| formula | case | method | remark | result |
|---|---|---|---|---|
| O vacancy near the amorphous Al2O3/amorphous In3GaZn2O8 interface | 0.6 Å into the amorphous In3GaZn2O8 from interface 2, total charge 0, reaction: the O vacancy + H2 → 2 H on its cations | HISS | one path at one site in one model; an end point may not be fully relaxed; not checked against measurements | energy of the reaction-path starting point relative to the neutral site and H2 at infinite separation 0.58 eV; apparent activation energy relative to the separated neutral site and gas-phase H2 1.26 eV |
| V_O near the interfaces of SiO2 on the two polar faces of 4H-SiC | 3.5 Å into the amorphous SiO2 from interface 1, the Si face, (0001), of 4H-SiC against SiO2, total charge 0, reaction: Si-Si + H2 → Si-H + H-Si | RPBE | one path at one site in one model; not checked against measurements | energy of the reaction-path starting point relative to the neutral site and H2 at infinite separation 0.60 eV; apparent activation energy relative to the separated neutral site and gas-phase H2 2.38 eV; formation energy of the final state from the neutral site and gas-phase H2 -0.29 eV |
| vacant oxygen site near the boundary between amorphous Al2O3 and the (-201) face of β-phase Ga2O3 | 0.7 Å into the amorphous Al2O3 from interface 2, total charge 0, reaction: the O vacancy + H2 → 2 H on its cations | HSE06 | one path at one site in one model; not checked against measurements | energy of the reaction-path starting point relative to the neutral site and H2 at infinite separation 1.68 eV; apparent activation energy relative to the separated neutral site and gas-phase H2 1.98 eV; formation energy of the final state from the neutral site and gas-phase H2 0.10 eV |
| an O vacancy near the interface of amorphous SiO2 on amorphous InGaZnO4 | 0.1 Å into the amorphous SiO2 from interface 2, total charge 0, reaction: the O vacancy + H2 → 2 H on its cations | HISS | one path at one site in one model; not checked against measurements | energy of the reaction-path starting point relative to the neutral site and H2 at infinite separation 0.41 eV; apparent activation energy relative to the separated neutral site and gas-phase H2 1.81 eV; formation energy of the final state from the neutral site and gas-phase H2 -0.62 eV |
| a regular Al-O bond near the interface of amorphous Al2O3 on amorphous InGa3Zn2O8 | 0.1 Å into the amorphous InGa3Zn2O8 from interface 1, total charge 0, reaction: among the atoms of Al-O + H2, a step that breaks In-O and H-H and forms In-H, Zn-O and O-H | HSE06 | one path at one site in one model; not checked against measurements | energy of the reaction-path starting point relative to the neutral site and H2 at infinite separation 1.27 eV; formation energy of the final state from the neutral site and gas-phase H2 2.16 eV |
| an O vacancy near the interface of amorphous ZrO2 on amorphous Al2O3 | 0.1 Å into the amorphous Al2O3 from interface 1, total charge 0, reaction: the O vacancy + H2 → 2 H on its cations | RPBE | one path at one site in one model; the start was held apart, and is no minimum; the H2 is bound to the site; not checked against measurements | energy of the reaction-path starting point relative to the neutral site and H2 at infinite separation 1.18 eV |
| regular silicon-silicon bond near the interface of Si4O5N2 on Si(001) | 0.1 Å into the amorphous Si4O5N2 from interface 2, total charge 0, reaction: Si-Si + H2 → Si-H + H-Si | HSE06 | one path at one site in one model; not checked against measurements | energy of the reaction-path starting point relative to the neutral site and H2 at infinite separation 0.29 eV; formation energy of the final state from the neutral site and gas-phase H2 1.35 eV |
| O vacancy near the amorphous Al2O3/amorphous InGaZn4O7 interface | 1.4 Å into the amorphous InGaZn4O7 from interface 2, total charge 0, reaction: the O vacancy + H2 → 2 H on its cations | HISS | one path at one site in one model; the reactants have a lower arrangement; not checked against measurements | energy of the reaction-path starting point relative to the neutral site and H2 at infinite separation 0.96 eV |